crystal & theory & volume [Å³/atom] \\
\hline
pyrite-type MgSe$_{2}$ & LDA & 21.4 \\